Simulation summary

Task: estimate the r2SCAN+rVV10 result for a vacuum-separated ZrO$_{2}$ (100) slab containing 6 cation planes and constructed from the non-centrosymmetric orthorhombic structure (space group Pca2_1) (polar axis c, with 2 NH3 taken up on each face per 26 Å² cell) (remark: not checked against measurements; sensitive to the arrangement of H; the k-mesh can miss a band edge).
Answer: electron affinity (EA) based on the bulk conduction band edge, averaged over the top and bottom surfaces -0.07 eV

Q: What does ωB97M-V/C-PCM//B3LYP-D4 give for the aqueous B(OH)$_{2}$-OB(OH)$_{2}$ + F⁻ reaction (B–O cleavage, B$_{2}$O$_{3}$ cluster model) (3 further explicit waters, etchant at 1 mol/L, associative path) (remark: this method missed its lab check)?
A: The ΔG‡ at 25 °C (maximum rise in G from the reactants or any prior minimum) is 67.3 kJ/mol and the common logarithm of the transition-state theory (TST) rate per bond per second in 1 molar etchant at 25 °C is 1.0.

Task: estimate the rev-vdW-DF2 result for an ordered monolayer of the thiol C8H18S (R-SH → RS* + ½ H2, R = octyl) on bare Mo(110) (3.58 molecules per nm², 1 per cell) (remark: this kind of calculation missed its lab check).
Answer: d$_{SAM}$ (top uncoated-surface atom to top adsorbate atom, excl. H) 8.8 Å

Q: What does PBE0-D3(BJ)//ωB97X-D3(BJ) give for the gas-phase dissociative electron attachment e⁻ + SbFBr → SbBr⁻ + F (remark: not checked against measurements)?
A: The E$_{th}$ (thermochemical, 0 K) is 2.66 eV.

Q: What does LAK give for TaBe$_{12}$ (I4/mmm) (r2SCAN structure)?
A: The average Fermi velocity is 7.68 ×10⁵ m/s.

Q: What does hybrid DFT (HSE06) give for an Te atom at an interstitial site inside a suspended 2H-MoTe$_{2}$ monolayer (remark: the same atoms are lower as another defect; not checked against measurements)?
A: The ΔH$_{f}$ (neutral, Δμ_Te = 0, bulk Te reference) is 3.32 eV, the E$_{f}$ (q = 0, Mo-rich) is 3.82 eV and the E$_{f}$ (q = 0, Te-rich) is 3.32 eV.

Q: What does LAK on r2SCAN geometries give for an H atom (of a hydroxyl; nearest O at 0.966 and 2.40 Å; its O has Ga at 1.89 Å (which has 4 O), In at 2.22 Å (6 O)) at interstitial H (charge +1; as a hydroxyl; nearest metals Ga at 2.5 Å, In at 2.7 Å, In at 3.0 Å, In at 3.3 Å and Zn at 3.5 Å) in amorphous In-Ga-Zn oxide (In:Ga:Zn = 2:1:1) (remark: such values missed their lab check, which had only other elements; a learned potential made the glass)?
A: The NQCC C_Q for ²H is 0.298 MHz and the EFG tensor asymmetry is 0.04.

Task: estimate the r2SCAN+rVV10 result for a surface Ir atom (bonded to 9 Ir, and to Sn of the adsorbate; level with the adsorbate-free surface's top heavy atom; one of 2 alike) beside intact adsorbed Sn(NMe2)4 on bare Ir(111) (coverage 0.98 per nm²) (remark: partly dissociated, with a bond stretched by over 18%; at best metastable, as a reacted form is lower).
Answer: minimum Ir–Ir bond length 2.69 Å, longest Ir-Ir bond distance 2.76 Å and r(Ir_surf–Sn_ads) 2.77 Å

Q: What does r2SCAN + T-matrix and Boltzmann transport give for a Fe substitutional on Al in AlN (aluminum nitride) (neutral, 5 unpaired electrons, 1e20 defects/cm³) (remark: this method missed its lab check; leaves out scattering by the defect's spin or reorientation)?
A: The mean phonon relaxation rate due to defect scattering at 2 THz is 0.24 ns⁻¹, the mean phonon relaxation rate due to defect scattering at 3 THz is 1.6 ns⁻¹, the mean phonon relaxation rate due to defect scattering at 4 THz is 8.3 ns⁻¹, the mean phonon relaxation rate due to defect scattering at 6 THz is 160 ns⁻¹, the mean phonon relaxation rate due to defect scattering at 8 THz is 67 ns⁻¹ and the mean phonon relaxation rate due to defect scattering at 12 THz is 62 ns⁻¹.

Task: estimate the PBEsol + Landauer transport result for Cl at the Σ7 (21-30)[0001] symmetric tilt grain boundary in hcp Ru (substituting for Ru, 3.28 solute atoms per nm²) (remark: the same calculation in r2SCAN missed its lab check on pure metals' clean boundaries; the solute changed the boundary's structure).
Answer: additional specific resistance due to the solute 0.409 fΩ m², RA product 0.990 fΩ m², mean probability of electron backscattering at the interface 59.1 % and G/A (Landauer) 0.5968 ×10¹⁵ S/m²

Task: estimate the hybrid DFT (HSE06) result for a Si vacancy near the interface of SiO2 on Si(001) (model 3) (3.3 Å into the Si from interface 2, at a site bonded to 4 Si) (remark: one site in one model; the defect moves or rebonds away from this site).
Answer: integrated spin density in charge state -2 0.00 Bohr magnetons and minimum silicon–silicon separation across the vacancy in the -2 charge state 2.42 Å

Task: estimate the scalar-relativistic CCSD(T) result for a free pair of neutral silicon and manganese atoms (lowest electronic state found, head-on collision, by centre-of-mass energy) (remark: not checked against measurements).
Answer: distance of closest approach r$_{0}$ at E = 3000 eV 0.2945 Å